[HSE] monoclinic ZrO2 (space group P21/c), C on O's site next to Ga on Zr's site, in its lowest form at each charge (remark: not checked against measurements): lowest eigenvalue of the elastic dipole tensor in charge state +1, with the Fermi level at the VBM (positive for lattice expansion) = -5.6 eV, intermediate principal component of the defect elastic dipole in charge state +1, Fermi energy at the valence-band maximum, positive for a defect that expands the host = -0.3 eV, maximum eigenvalue of the elastic dipole tensor Pij for q = +1 and EF = E_VBM (positive = expansive) = 10.9 eV